## Ir (Fm-3m), under a constant hydrostatic pressure of 8 GPa
r²SCAN results
lattice constant a: 3.818 Å